We ran r2SCAN+rVV10 on tricarbonyl(trimethylenemethane)ruthenium adsorbed on a full inhibitor layer of butylphosphonic acid (bound by BuPO3H2 → PC4H10O3* + ½ H2; 5.7 per nm²) on bare Ru(0001) (1.57 nm² cell) (remark: the reference layer relaxed to a lower form) and found that its shortest distance from the molecule's O to an inhibitor's H is 2.52 Å, its height of the precursor's Ru above the undisturbed layer's top heavy atom is 2.5 Å and its net Bader charge of the adsorbed molecule is -0.01 e.
We ran r2SCAN+rVV10 on bis(acetylacetonato)dicarbonylruthenium adsorbed on a full inhibitor layer of (dimethylamino)trimethylsilane (bound by SiMe3(NMe2) + H* → SiC3H9* + C2H7N; 0.7 per nm²) on SiOCH model surface of methylated a-SiO<sub>2</sub> (2.8 Si-CH<sub>3</sub>/nm², 1.4 OH/nm²) (slab cell with a surface area of 1.45 nm²) (remark: one patch of a glass that a learned potential made; the slab may have a lower form) and found that its shortest distance from the molecule's O to an inhibitor's H is 2.53 Å, its height of the precursor's Ru above the undisturbed layer's top heavy atom is 0.9 Å and its net Bader charge of the adsorbed molecule is 0.01 e.
When Mo(CO)6 adsorbed on a full inhibitor layer of HCOOH (bound by HCOOH + NH2* → CHO2* + NH3; 4.3 per nm²) on amorphous Si3N4 with 4.3 NH2 and 4.3 NH per nm² (1.16 nm² cell) is calculated with r2SCAN+rVV10 (remark: one patch of a glass that a learned potential made; the slab has a lower form), the shortest distance from the molecule's O to an inhibitor's H is 2.36 Å, the height of the precursor's Mo above the undisturbed layer's top heavy atom is 1.9 Å and the net Bader charge of the adsorbed molecule is -0.01 e.
When W(CO)6 adsorbed on a full inhibitor layer of aniline (bound by aniline + OH* → C6H6N* + H2O; 4.5 per nm²) on amorphous Al<sub>2</sub>O<sub>3</sub> surface with an OH density of 7.2 nm⁻² (slab cell with a surface area of 1.11 nm²) is calculated with r2SCAN+rVV10 (remark: one patch of a glass that a learned potential made; the slab has a lower form), the shortest distance from the molecule's O to an inhibitor's H is 2.58 Å, the height of the precursor's W above the undisturbed layer's top heavy atom is 3.6 Å and the net Bader charge of the adsorbed molecule is -0.02 e.
When tricarbonyl(trimethylenemethane)ruthenium adsorbed on a full inhibitor layer of aniline (bound by aniline → C6H6N* + ½ H2; 4.5 per nm²), less one molecule per cell, on bare TiN(100) surface (slab cell with a surface area of 1.78 nm²) is calculated with r2SCAN+rVV10, the shortest distance from the molecule's O to an inhibitor's H is 2.20 Å, the shortest distance from the molecule's O to the surface's Ti is 2.32 Å, the height of the precursor's Ru above the undisturbed layer's top heavy atom is -1.5 Å and the net Bader charge of the adsorbed molecule is -0.11 e.
We ran r2SCAN+rVV10 on methoxo(methyl)bis(methylcyclopentadienyl)hafnium adsorbed on a full inhibitor layer of acetylacetone (enol) (bound by Hacac + OH* → C5H7O2* + H2O; 3.3 per nm²), less one molecule per cell, on amorphous HfO<sub>2</sub> surface with an OH density of 6.7 nm⁻² (slab cell with a surface area of 1.19 nm²) (remark: one patch of a glass that a learned potential made) and found that its shortest distance from the molecule's O to an inhibitor's H is 2.29 Å, its height of the precursor's Hf above the undisturbed layer's top heavy atom is 1.7 Å and its net Bader charge of the adsorbed molecule is 0.00 e.
When RuO4 adsorbed on a full inhibitor layer of benzotriazole (bound by benzotriazole → C6H4N3* + ½ H2; 4.7 per nm²), less one molecule per cell, on bare Cu(111) (1.48 nm² cell) is calculated with r2SCAN+rVV10 (remark: it binds more strongly between the inhibitors; the adsorbed precursor is ionized, so this holds only at about one per cell), the shortest distance from the molecule's O to an inhibitor's H is 2.44 Å, the height of the precursor's Ru above the undisturbed layer's top heavy atom is 1.4 Å and the net Bader charge of the adsorbed molecule is -0.43 e.
We ran r2SCAN+rVV10 on Mo(CO)6 adsorbed on a full inhibitor layer of benzenethiol (bound by PhSH → C6H5* + S* + ½ H2; 2.0 per nm²) on Mo (110), bare (slab cell with a surface area of 1.54 nm²) and found that its shortest distance from the molecule's O to an inhibitor's H is 2.35 Å, its height of the precursor's Mo above the undisturbed layer's top heavy atom is 3.6 Å and its net Bader charge of the adsorbed molecule is -0.05 e.
When Mo(CO)6 adsorbed on a full inhibitor layer of 1-hexyne (bound by BuCCH → C6H9* + ½ H2; 5.4 per nm²) on W (110), bare (slab cell with a surface area of 1.48 nm²) is calculated with r2SCAN+rVV10, the shortest distance from the molecule's O to an inhibitor's H is 2.48 Å, the height of the precursor's Mo above the undisturbed layer's top heavy atom is 2.4 Å and the net Bader charge of the adsorbed molecule is -0.03 e.
When tricarbonyl(trimethylenemethane)ruthenium adsorbed on a full inhibitor layer of trimethoxy(propyl)silane (bound by Si(nPr)(OMe)3 → SiC6H15O3* + ½ H2; 1.8 per nm²) on Pt (111), bare (slab cell with a surface area of 1.67 nm²) is calculated with r2SCAN+rVV10, the shortest distance from the molecule's O to an inhibitor's H is 2.35 Å, the height of the precursor's Ru above the undisturbed layer's top heavy atom is 1.3 Å and the net Bader charge of the adsorbed molecule is -0.02 e.
We ran r2SCAN+rVV10 on tricarbonyl(trimethylenemethane)ruthenium adsorbed on a full inhibitor layer of aniline (bound by aniline → C6H6N* + H*; 4.5 per nm²), less one molecule per cell, on bare C54-TiSi2(001) (1.57 nm² cell) (remark: the slab has a lower form) and found that its shortest distance from the molecule's O to an inhibitor's H is 2.63 Å, its height of the precursor's Ru above the undisturbed layer's top heavy atom is 1.3 Å and its net Bader charge of the adsorbed molecule is -0.04 e.